Relaxed structures from a DFT study of these cases:
- the reaction AlCl3(CH3CN)* + CH3CN(g) → AlCl3(CH3CN)2* at a top Al atom (originally bonded to 3 O) on bare α-Al2O3(0001)
- the reaction AlCl3(CH3CN)2* + 3 H* (on O) → Al vacancy holding 3 H + AlCl3(CH3CN)2(g) at a top Al atom (originally bonded to 3 O) on bare α-Al2O3(0001)
- the reaction Al* + 3 HCl(g) + 2 CH3CN(g) → Al vacancy holding 3 H + AlCl3(CH3CN)2(g) at a top Al atom (originally bonded to 3 O) on bare α-Al2O3(0001)
- the etch reaction 1/2 Al2O3(s) + 3 HCl(g) + 2 CH3CN(g) → AlCl3(CH3CN)2(g) + 1.5 H2O(g) of bulk Al2O3 (R-3c)
- a top Al atom (originally bonded to 3 O) carrying 3 Cl and 1 CH3CN (the surface has 3 H on its O atoms) on bare α-Al2O3(0001)
- a top Al atom (originally bonded to 3 O) carrying 3 Cl and 2 CH3CN (the surface has 3 H on its O atoms) on bare α-Al2O3(0001)

They can include metastable forms and reference structures, such as a clean host or a free molecule. Learned potentials proposed many of the starting structures, and made any amorphous part.

A slab (56 Al, 4 C, 3 Cl, 9 H, 2 N and 84 O atoms), relaxed in r2SCAN+rVV10 with the first 35 atoms held:
158
Lattice="12.5758 0 0 -6.2879 10.891 0 0 0 27.5" pbc="T T F"
Al 0.001 0 6
Al 8.085 1.556 6
Al 3.594 3.112 6
Al -0.897 4.668 6
Al 7.187 6.224 6
Al 2.696 7.78 6
Al -1.796 9.335 6
O 11.002 0.59 6.137
O 1.299 1.069 6.137
O 3.871 1.453 6.137
O 6.511 2.146 6.137
O 9.383 2.625 6.137
O -0.621 3.009 6.137
O 2.019 3.702 6.137
O 4.892 4.181 6.137
O 7.464 4.565 6.137
O -2.472 5.258 6.137
O 0.401 5.737 6.137
O 2.972 6.121 6.137
O 5.612 6.814 6.137
O -4.091 7.293 6.137
O -1.519 7.677 6.137
O 1.121 8.369 6.137
O 3.994 8.848 6.137
O 6.565 9.233 6.137
O -3.37 9.925 6.137
O -0.498 10.404 6.137
O 2.074 10.789 6.137
Al 5.391 1.038 7.002
Al 0.899 2.594 7.002
Al 8.984 4.149 7.002
Al 4.492 5.705 7.002
Al 0.001 7.261 7.002
Al -4.491 8.817 7.002
Al 3.594 10.373 7.002
Al 2.689 0.522 7.284
Al 10.782 2.074 7.288
Al 6.293 3.638 7.284
Al 1.799 5.182 7.284
Al -2.703 6.74 7.285
Al 5.393 8.296 7.289
Al 0.905 9.853 7.278
O 4.281 0.059 8.28
O 6.796 0.563 8.278
O 9.596 0.923 8.28
O -0.209 1.618 8.282
O 2.315 2.119 8.295
O 5.092 2.489 8.273
O 7.857 3.158 8.296
O 10.372 3.664 8.276
O 0.608 4.061 8.294
O 3.373 4.743 8.267
O 5.89 5.229 8.271
O 8.694 5.599 8.281
O -1.109 6.287 8.279
O 1.399 6.801 8.276
O 4.206 7.163 8.279
O 6.983 7.842 8.278
O -3.073 8.334 8.294
O -0.298 8.731 8.296
O 2.469 9.385 8.297
O 4.997 9.892 8.288
O -4.768 10.263 8.279
Al 8.106 1.542 9.192
Al 3.588 3.153 9.186
Al -0.927 4.652 9.182
Al 7.182 6.22 9.182
Al 2.715 7.763 9.198
Al -1.815 9.346 9.21
Al -6.272 10.889 9.182
Al 5.39 1.052 9.474
Al 0.003 7.264 9.484
Al 0.906 2.599 9.626
Al 8.967 4.148 9.634
Al 4.496 5.72 9.617
Al -4.491 8.798 9.595
Al 3.6 10.361 9.59
O 4.689 4.085 10.449
O 8.388 0.099 10.489
O 11.175 0.476 10.481
O 1.123 0.954 10.463
O 3.954 1.617 10.53
O 6.62 2.005 10.517
O 9.169 2.509 10.484
O -0.629 3.241 10.455
O 2.223 3.6 10.472
O 7.442 4.774 10.459
O -2.287 5.133 10.466
O 0.223 5.729 10.528
O 2.974 6.338 10.464
O 5.805 6.715 10.455
O 8.316 7.191 10.494
O -1.439 7.87 10.532
O 1.22 8.231 10.542
O 3.792 8.747 10.494
O 6.586 9.431 10.49
O -3.183 9.784 10.488
O -0.679 10.411 10.53
Al 10.792 2.077 11.449
Al 2.673 0.529 11.521
Al 6.247 3.691 11.458
Al 1.828 5.171 11.535
Al -2.714 6.683 11.521
Al 5.397 8.264 11.493
Al 0.929 9.882 11.551
Al 0.009 0.022 11.766
Al 8.13 1.599 11.802
Al 3.587 3.148 11.803
Al -0.908 4.659 11.786
Al 7.167 6.182 11.773
Al 2.733 7.742 11.812
Al -1.818 9.338 11.838
Al 5.39 1.051 12.044
Al 0.012 7.265 12.066
O 4.109 0.008 12.601
O 6.953 0.499 12.602
O -0.384 1.56 12.603
O 2.445 2.025 12.592
O 5.134 2.681 12.58
O 7.691 3.156 12.596
O 10.495 3.56 12.584
O 0.622 4.207 12.594
O 6.014 5.119 12.609
O 8.696 5.78 12.628
O -1.271 6.214 12.582
O 1.549 6.672 12.602
O 4.241 7.322 12.632
O 6.787 7.717 12.635
O -0.261 8.904 12.593
O 2.323 9.299 12.65
O 5.19 9.777 12.622
O -4.77 10.473 12.646
O 9.632 1.147 12.657
O 3.211 4.651 12.694
H 8.853 4.827 12.719
O -2.935 8.21 12.657
Al -4.513 8.806 12.741
Al 3.621 10.373 12.752
Al 0.907 2.587 13.099
Al 4.503 5.708 13.162
H 7.283 3.127 13.464
H 10.556 3.276 13.496
H 6.18 0.623 14.651
H -1.109 6.968 14.691
H 0.131 8.22 14.697
H -1.582 10.593 14.88
C 5.317 0.495 15.317
C -0.263 7.369 15.264
C 4.535 1.692 15.365
Cl 0.965 2.649 15.374
Cl 4.481 5.575 15.436
C 0.735 6.355 15.372
N 3.896 2.64 15.459
N 1.516 5.526 15.509
Al 2.737 4.109 15.889
H 5.644 0.245 16.328
H -0.575 7.672 16.265
Cl 2.74 4.051 18.005

A slab (56 Al, 4 C, 3 Cl, 9 H, 2 N and 84 O atoms), relaxed in r2SCAN+rVV10 with the first 35 atoms held:
158
Lattice="12.5758 0 0 -6.2879 10.891 0 0 0 27.5" pbc="T T F"
Al 0.001 0 6
Al 8.085 1.556 6
Al 3.594 3.112 6
Al -0.897 4.668 6
Al 7.187 6.224 6
Al 2.696 7.78 6
Al -1.796 9.335 6
O 11.002 0.59 6.137
O 1.299 1.069 6.137
O 3.871 1.453 6.137
O 6.511 2.146 6.137
O 9.383 2.625 6.137
O -0.621 3.009 6.137
O 2.019 3.702 6.137
O 4.892 4.181 6.137
O 7.464 4.565 6.137
O -2.472 5.258 6.137
O 0.401 5.737 6.137
O 2.972 6.121 6.137
O 5.612 6.814 6.137
O -4.091 7.293 6.137
O -1.519 7.677 6.137
O 1.121 8.369 6.137
O 3.994 8.848 6.137
O 6.565 9.233 6.137
O -3.37 9.925 6.137
O -0.498 10.404 6.137
O 2.074 10.789 6.137
Al 5.391 1.038 7.002
Al 0.899 2.594 7.002
Al 8.984 4.149 7.002
Al 4.492 5.705 7.002
Al 0.001 7.261 7.002
Al -4.491 8.817 7.002
Al 3.594 10.373 7.002
Al 2.689 0.524 7.285
Al 10.783 2.075 7.29
Al 6.292 3.637 7.285
Al 1.799 5.182 7.285
Al -2.702 6.738 7.284
Al 5.391 8.297 7.289
Al 0.906 9.853 7.279
O 4.277 0.057 8.282
O 6.793 0.563 8.277
O 9.597 0.921 8.279
O -0.21 1.621 8.279
O 2.315 2.12 8.294
O 5.092 2.488 8.274
O 7.855 3.159 8.298
O 10.37 3.664 8.277
O 0.608 4.064 8.296
O 3.375 4.743 8.269
O 5.891 5.226 8.273
O 8.691 5.601 8.279
O -1.107 6.287 8.277
O 1.401 6.801 8.276
O 4.209 7.162 8.28
O 6.983 7.841 8.278
O -3.074 8.336 8.293
O -0.296 8.731 8.294
O 2.472 9.383 8.297
O 5.002 9.89 8.293
O -4.771 10.262 8.281
Al 0.014 0.009 9.185
Al 8.107 1.539 9.189
Al 3.588 3.153 9.189
Al -0.927 4.651 9.189
Al 7.179 6.217 9.177
Al 2.717 7.762 9.2
Al -1.812 9.346 9.213
Al 5.387 1.051 9.476
Al 0.008 7.263 9.481
Al 0.902 2.605 9.632
Al 8.97 4.141 9.634
Al 4.494 5.716 9.62
Al -4.493 8.803 9.574
Al 3.604 10.36 9.597
O -2.293 5.149 10.448
O 8.378 0.09 10.479
O 11.182 0.473 10.481
O 1.123 0.956 10.456
O 3.951 1.619 10.533
O 6.615 1.999 10.52
O 9.166 2.503 10.484
O -0.629 3.246 10.459
O 2.225 3.604 10.471
O 4.696 4.084 10.454
O 7.456 4.782 10.471
O 0.219 5.742 10.539
O 2.973 6.336 10.467
O 5.806 6.71 10.456
O 8.317 7.197 10.491
O -1.444 7.873 10.516
O 1.222 8.229 10.54
O 3.795 8.742 10.498
O 6.603 9.416 10.511
O -3.197 9.777 10.5
O -0.688 10.402 10.524
Al 2.665 0.548 11.53
Al 10.787 2.082 11.495
Al 6.259 3.684 11.472
Al 1.821 5.165 11.542
Al -2.696 6.7 11.465
Al 5.393 8.255 11.503
Al 0.928 9.869 11.546
Al 0.002 0.032 11.77
Al 8.126 1.566 11.791
Al 3.587 3.152 11.808
Al -0.932 4.649 11.806
Al 7.165 6.175 11.766
Al 2.736 7.732 11.814
Al -1.815 9.344 11.846
Al 5.388 1.055 12.049
Al 0.013 7.25 12.063
O 4.106 0.014 12.601
O 6.944 0.48 12.598
O 9.621 1.118 12.644
O -0.381 1.559 12.601
O 2.433 2.041 12.596
O 5.136 2.684 12.584
O 7.713 3.129 12.583
O 10.523 3.538 12.624
O 0.613 4.211 12.596
O 6.031 5.114 12.621
O 8.724 5.749 12.589
O -1.291 6.222 12.58
O 1.55 6.669 12.61
O 4.243 7.312 12.642
O 6.794 7.705 12.638
O -2.94 8.208 12.646
Al -4.52 8.822 12.584
O -0.262 8.891 12.586
O 5.193 9.768 12.624
O -4.773 10.49 12.64
H 9.605 3.839 12.711
O 3.213 4.654 12.695
O 2.322 9.288 12.654
Al 3.624 10.355 12.781
Al 0.889 2.595 13.123
Al 4.512 5.697 13.171
H 7.361 3.127 13.475
H 8.877 6.008 13.499
H 6.157 0.493 14.623
H -0.935 7.054 14.681
H 0.364 8.247 14.688
H -1.614 10.491 14.925
C 5.314 0.391 15.321
C -0.073 7.416 15.252
C 4.554 1.601 15.37
Cl 1 2.63 15.393
Cl 4.552 5.503 15.436
C 0.874 6.354 15.366
N 3.937 2.564 15.461
N 1.613 5.49 15.517
Al 2.791 4.041 15.901
H 5.671 0.157 16.326
H -0.375 7.733 16.252
Cl 2.818 3.992 18.016

A slab (56 Al, 4 C, 3 Cl, 9 H, 2 N and 84 O atoms), relaxed in r2SCAN+rVV10 with the first 35 atoms held:
158
Lattice="12.5758 0 0 -6.2879 10.891 0 0 0 27.5" pbc="T T F"
Al 0.001 0 6
Al 8.085 1.556 6
Al 3.594 3.112 6
Al -0.897 4.668 6
Al 7.187 6.224 6
Al 2.696 7.78 6
Al -1.796 9.335 6
O 11.002 0.59 6.137
O 1.299 1.069 6.137
O 3.871 1.453 6.137
O 6.511 2.146 6.137
O 9.383 2.625 6.137
O -0.621 3.009 6.137
O 2.019 3.702 6.137
O 4.892 4.181 6.137
O 7.464 4.565 6.137
O -2.472 5.258 6.137
O 0.401 5.737 6.137
O 2.972 6.121 6.137
O 5.612 6.814 6.137
O -4.091 7.293 6.137
O -1.519 7.677 6.137
O 1.121 8.369 6.137
O 3.994 8.848 6.137
O 6.565 9.233 6.137
O -3.37 9.925 6.137
O -0.498 10.404 6.137
O 2.074 10.789 6.137
Al 5.391 1.038 7.002
Al 0.899 2.594 7.002
Al 8.984 4.149 7.002
Al 4.492 5.705 7.002
Al 0.001 7.261 7.002
Al -4.491 8.817 7.002
Al 3.594 10.373 7.002
Al 2.69 0.525 7.285
Al 10.782 2.075 7.288
Al 6.291 3.637 7.287
Al 1.8 5.182 7.285
Al -2.702 6.739 7.284
Al 5.391 8.296 7.288
Al 0.906 9.853 7.278
O 4.277 0.058 8.281
O 6.794 0.563 8.277
O 9.597 0.921 8.275
O -0.209 1.622 8.28
O 2.315 2.122 8.295
O 5.093 2.488 8.275
O 7.854 3.16 8.301
O 10.371 3.665 8.273
O 0.607 4.065 8.296
O 3.376 4.741 8.271
O 5.891 5.226 8.274
O 8.692 5.6 8.284
O -1.11 6.287 8.279
O 1.398 6.799 8.275
O 4.208 7.162 8.278
O 6.984 7.842 8.278
O -3.073 8.336 8.295
O -0.298 8.728 8.293
O 2.472 9.383 8.291
O 5.003 9.892 8.289
O -4.768 10.262 8.281
Al 0.018 0.007 9.182
Al 8.106 1.536 9.194
Al 3.593 3.151 9.194
Al -0.932 4.651 9.181
Al 7.177 6.217 9.179
Al 2.716 7.763 9.195
Al -1.81 9.349 9.213
Al 5.389 1.054 9.481
Al 0.007 7.264 9.482
Al 0.907 2.606 9.627
Al 8.957 4.141 9.636
Al 4.493 5.712 9.624
Al -4.492 8.802 9.578
Al 3.602 10.36 9.588
O 8.388 0.094 10.475
O 11.186 0.474 10.473
O 1.123 0.961 10.459
O 3.946 1.619 10.527
O 6.613 1.999 10.529
O 9.182 2.5 10.468
O -0.633 3.245 10.453
O 2.221 3.606 10.474
O 4.695 4.085 10.465
O 7.448 4.788 10.483
O -2.295 5.132 10.464
O 0.212 5.739 10.539
O 2.97 6.337 10.463
O 5.802 6.719 10.452
O 8.315 7.196 10.493
O -1.445 7.862 10.525
O 1.225 8.232 10.529
O 3.794 8.748 10.487
O 6.6 9.424 10.504
O -3.195 9.775 10.503
O -0.689 10.394 10.515
Al 10.792 2.068 11.44
Al 2.675 0.547 11.528
Al 6.26 3.686 11.532
Al 1.822 5.171 11.538
Al -2.709 6.688 11.476
Al 5.385 8.271 11.494
Al 0.929 9.877 11.535
Al 0.007 0.035 11.77
Al 8.127 1.595 11.805
Al 3.59 3.159 11.809
Al -0.929 4.65 11.793
Al 7.136 6.194 11.764
Al 2.725 7.741 11.804
Al -1.816 9.34 11.846
Al 5.397 1.054 12.062
Al 0.001 7.246 12.068
O 4.114 0.008 12.603
O 6.957 0.481 12.582
O 9.637 1.136 12.643
O -0.383 1.569 12.604
O 2.444 2.038 12.596
O 5.123 2.677 12.594
O 7.677 3.119 12.62
O 10.483 3.539 12.59
O 0.609 4.213 12.595
O 6.005 5.143 12.634
O 8.689 5.74 12.592
O -1.298 6.209 12.59
O 1.544 6.672 12.601
O 4.236 7.333 12.622
O 6.786 7.725 12.636
Al -4.516 8.827 12.614
O -0.26 8.89 12.581
O 2.319 9.295 12.643
O 5.188 9.784 12.618
O -4.77 10.495 12.641
H 8.389 3.773 12.692
O 3.205 4.66 12.7
O -2.941 8.199 12.653
Al 3.615 10.364 12.767
Al 0.908 2.597 13.107
Al 4.487 5.726 13.178
H 10.591 3.235 13.493
H 8.84 5.976 13.508
H 0.083 8.339 14.649
H 5.234 0.173 14.737
H 6.517 1.387 14.688
H -1.192 7.135 14.735
C 5.663 1.028 15.268
C 4.677 2.056 15.35
C -0.322 7.531 15.271
Cl 0.94 2.713 15.381
Cl 4.355 5.769 15.447
C 0.639 6.484 15.397
N 3.88 2.871 15.476
N 1.393 5.631 15.534
Al 2.642 4.247 15.918
H 5.971 0.747 16.277
H -0.597 7.891 16.263
Cl 2.633 4.199 18.033

A slab (56 Al, 4 C, 3 Cl, 9 H, 2 N and 84 O atoms), relaxed in r2SCAN+rVV10 with the first 35 atoms held:
158
Lattice="12.5758 0 0 -6.2879 10.891 0 0 0 27.5" pbc="T T F"
Al 0.001 0 6
Al 8.085 1.556 6
Al 3.594 3.112 6
Al -0.897 4.668 6
Al 7.187 6.224 6
Al 2.696 7.78 6
Al -1.796 9.335 6
O 11.002 0.59 6.137
O 1.299 1.069 6.137
O 3.871 1.453 6.137
O 6.511 2.146 6.137
O 9.383 2.625 6.137
O -0.621 3.009 6.137
O 2.019 3.702 6.137
O 4.892 4.181 6.137
O 7.464 4.565 6.137
O -2.472 5.258 6.137
O 0.401 5.737 6.137
O 2.972 6.121 6.137
O 5.612 6.814 6.137
O -4.091 7.293 6.137
O -1.519 7.677 6.137
O 1.121 8.369 6.137
O 3.994 8.848 6.137
O 6.565 9.233 6.137
O -3.37 9.925 6.137
O -0.498 10.404 6.137
O 2.074 10.789 6.137
Al 5.391 1.038 7.002
Al 0.899 2.594 7.002
Al 8.984 4.149 7.002
Al 4.492 5.705 7.002
Al 0.001 7.261 7.002
Al -4.491 8.817 7.002
Al 3.594 10.373 7.002
Al 2.702 0.523 7.283
Al 10.776 2.077 7.282
Al 6.288 3.628 7.287
Al 1.797 5.189 7.288
Al -2.693 6.734 7.282
Al 5.383 8.298 7.28
Al 0.903 9.854 7.286
O 4.272 0.046 8.309
O 6.783 0.555 8.283
O 9.607 0.933 8.261
O -0.207 1.621 8.272
O 2.298 2.117 8.279
O 5.097 2.484 8.276
O 7.869 3.187 8.276
O 10.389 3.679 8.277
O 0.607 4.044 8.276
O 3.362 4.72 8.294
O 5.878 5.223 8.278
O 8.685 5.621 8.295
O -1.119 6.299 8.28
O 1.403 6.789 8.29
O 4.2 7.149 8.277
O 6.974 7.837 8.278
O -3.083 8.344 8.285
O -0.283 8.711 8.284
O 2.488 9.393 8.274
O 5.02 9.885 8.291
O -4.781 10.272 8.286
Al 0.003 0.026 9.195
Al 8.095 1.567 9.162
Al 3.599 3.094 9.184
Al -0.902 4.682 9.17
Al 7.151 6.207 9.184
Al 2.704 7.785 9.185
Al -1.769 9.319 9.193
Al 0.887 2.6 9.547
Al -4.489 8.815 9.473
Al 5.398 1.038 9.619
Al 8.974 4.15 9.629
Al 4.459 5.702 9.59
Al 0.015 7.255 9.617
Al 3.619 10.363 9.599
O 8.389 0.137 10.401
O 11.218 0.459 10.441
O 9.203 2.517 10.447
O 0.201 5.625 10.45
O 1.112 1.012 10.499
O 3.869 1.653 10.466
O 6.696 2.05 10.452
O -0.607 3.192 10.493
O 2.134 3.564 10.528
O 4.679 4.086 10.478
O 7.458 4.813 10.48
O -2.294 5.147 10.459
O 2.951 6.331 10.495
O 5.754 6.694 10.479
O 8.294 7.275 10.52
O -1.476 7.902 10.52
O 1.275 8.295 10.496
O 3.794 8.732 10.461
O 6.655 9.39 10.536
O -3.252 9.77 10.524
O -0.67 10.251 10.519
Al 10.739 2.018 11.447
Al 1.015 9.952 11.353
Al 2.711 0.527 11.525
Al 6.29 3.625 11.478
Al 1.743 5.219 11.493
Al -2.669 6.719 11.466
Al 5.324 8.292 11.525
Al -0.961 4.663 11.747
Al 12.537 0 11.82
Al 8.111 1.581 11.761
Al 3.6 3.107 11.774
Al 7.139 6.19 11.786
Al 2.635 7.819 11.79
Al -1.777 9.296 11.809
Al -4.523 8.803 12.038
Al 0.904 2.61 12.419
O 6.931 0.438 12.539
O 9.606 1.077 12.572
O -0.412 1.547 12.623
O 2.479 1.998 12.633
O 5.121 2.692 12.597
O 7.669 3.09 12.611
O 10.478 3.525 12.573
O 0.565 4.268 12.623
O 3.148 4.635 12.623
O 6.018 5.109 12.639
O 8.7 5.752 12.577
O -1.327 6.18 12.592
O 1.5 6.707 12.624
O 6.779 7.751 12.595
O -2.977 8.206 12.577
O 2.258 9.36 12.608
O 5.095 9.786 12.585
O -4.762 10.437 12.584
O -2.143 10.846 12.612
H 8.4 3.718 12.722
Al 4.443 5.705 12.738
O 4.154 7.366 12.658
Al 5.402 1.07 13.004
Al -0.042 7.072 13.241
O -0.454 8.833 13.169
Al 3.573 10.369 13.192
H 10.665 3.232 13.467
H 8.875 6.049 13.472
H 7.018 8.575 14.562
Al -0.784 9.349 14.816
H -5.501 10.285 14.976
Cl 5.409 0.738 15.243
C -5.176 9.296 15.305
C -3.749 9.256 15.326
Cl -0.459 6.945 15.44
N -2.599 9.213 15.367
Cl 3.805 10.417 15.38
N 0.633 9.43 16.113
H 7.009 9.066 16.298
C 1.465 9.477 16.902
H 3.22 8.792 17.742
C 2.4 9.465 17.99
H 2.804 10.467 18.132
H 1.885 9.123 18.89

A molecule (1 Al, 4 C, 3 Cl, 6 H and 2 N atoms), relaxed in r2SCAN+rVV10:
16
pbc="F F F"
Al 0 -0.001 -0.001
Cl -0.127 1.242 1.755
Cl 1.72 0.132 -1.292
Cl -1.592 -1.377 -0.467
N 0.936 -1.458 1.098
C 1.456 -2.276 1.709
C 2.108 -3.305 2.476
H 3.099 -3.497 2.065
H 2.205 -2.985 3.513
H 1.519 -4.221 2.436
N -0.937 1.456 -1.098
C -1.456 2.275 -1.709
C -2.107 3.306 -2.474
H -2.336 4.154 -1.829
H -3.033 2.919 -2.9
H -1.452 3.635 -3.28
